Computed values

[DFT (PBEsol)] orthorhombic ZnPt2In in Pmm2, with the lattice vectors of MgPt2In: lowest optical phonon at the zone centre (negative if imaginary) = 31.18 cm⁻¹
[DFT (LDA)] Ge4S2SeTe in Cm: lowest optical phonon at the zone centre (negative if imaginary) = 45.87 cm⁻¹
[DFT (PBEsol)] tetragonal MgI2 in I-42d: lowest optical phonon at the zone centre (negative if imaginary) = 32.89 cm⁻¹, mean electronic relative permittivity = 3.584, long-wavelength refractive index (mean over directions) = 1.893, birefringence (extraordinary less ordinary index) = 0.014
[DFT (PBEsol)] YAu2AgGa2 in P-3m1: lowest optical phonon at the zone centre (negative if imaginary) = 57.73 cm⁻¹, resistivity from phonons at 300 K (in the basal plane) = 26.68 μΩ cm, resistivity from phonons at 300 K (along c) = 40.60 μΩ cm, electron-phonon coupling constant λ = 0.901, electrons' mean free path at 300 K = 4.263 nm
[DFT (PBEsol)] Zn4AsPN6 in Cm, -1% biaxial strain in the (010) plane: lowest optical phonon at the zone centre (negative if imaginary) = 124.3 cm⁻¹, mean electronic relative permittivity = 5.827, long-wavelength refractive index (mean over directions) = 2.414
[WC] AgScPbO4 in I-4 (remark: doubtful: it relaxed to a cell whose proportions differ from the given one's by over 8%): lowest optical phonon at the zone centre (negative if imaginary) = 30.75 cm⁻¹
[PET-OMAD-S (machine-learned potential)] rhombohedral Na2BrI in R-3m: lowest optical phonon at the zone centre (negative if imaginary) = 58.86 cm⁻¹
[DFT (PBEsol)] orthorhombic KTaO3 in Cmmm (remark: doubtful): lowest optical phonon at the zone centre (negative if imaginary) = 54.56 cm⁻¹